| crystal | symmetry | system | method | remark | result | measured |
|---|---|---|---|---|---|---|
| Mn4Al3Si5 | P4mm | double counting: fixed, bands: r2scan, kelvin: 600 | r²SCAN+DMFT at 600 K with a fixed double counting | with mostly assumed scattering | paramagnet's electronic thermal conductivity at 600 K by DMFT 2.2 W/(m K) | - |
| ScGaO3 | I-4m2 | - | a fit to the RPA's screening (on r²SCAN's bands) | - | inverse range of the screening 1.43 Å⁻¹ | - |
| yttrium sesquioxide (Y2O3) | R-3 | - | HSE06 | - | theoretical least direct gap 5.74 eV; theoretical band gap with spin-orbit coupling 5.72 eV; density 5.03 g/cm³; energy above competing phases 29 meV/atom | Y2O3 (Ia-3): band gap = 5.6 eV (approximate value), density = 5.01 g/cm³ (298 K); Y2O3 (cubic, Ia-3): band gap = 5.6 eV |
| sillenite Bi12GeO20 | - | - | HSE06 | - | formation energy -1.19 eV/atom | - |
| TmCuO2 | R-3m | temperature: 300 | HSE06 | - | lattice thermal conductivity in its best direction at 300 K by the Boltzmann equation in HSE06 35.89 W/(m K); mean lattice thermal conductivity with one isotope of each element at 300 K by the Boltzmann equation in HSE06 28.22 W/(m K); share of the heat-carrying phonons' scattering that is by four-phonon collisions at 300 K by the Boltzmann equation in HSE06 8.5 %; free path beyond which half of the heat is carried at 300 K by the Boltzmann equation in HSE06 222.6 nm; lattice thermal conductivity along a at 300 K by the Boltzmann equation in HSE06 23.88 W/(m K); lattice thermal conductivity along b at 300 K by the Boltzmann equation in HSE06 23.88 W/(m K) | - |
| Ba5Sb3 | P63/mcm | - | HSE06 | - | theoretical band gap 0.33 eV | - |
| Ag3SnGe3SiP6(10-3) surface | Cm | - | r²SCAN+rVV10 | may be polar | surface energy 1.09 J/m2 | - |
| NaTaO2 | P-6m2 | - | r2SCAN | - | bulk modulus 170 GPa | - |
| Sr4Re6O19 | Pn-3 | - | HSE06 | - | theoretical band gap 0.00 eV | - |
| BaAl2Si2 | Pnma | - | r²SCAN+rVV10 | - | magnetic moment 0.00 μB/atom | - |
| Mg8TiSn7N16 | P1 | - | r²SCAN with the gap of HSE06, with independent particles | - | film's extinction coefficient k at 193 nm 1.19; film's refractive index n at 193 nm 2.46 | - |
| Pt4InBiTe2 | P-6m2 | - | r2SCAN | - | bulk modulus 127 GPa | - |
| Pt2HfS6 | P-31m | - | evGW0 | - | theoretical band gap 2.14 eV | - |
| Hf4TiSn3O16 | P1 | - | HSE06 | - | theoretical band gap 4.83 eV | - |
| La14Ti12O45(001) surface | P1 | - | r2SCAN | - | surface energy 0.95 J/m2 | - |
| Zr2N | P42/mnm | (101) surface | r2SCAN | - | work function 3.04 eV | - |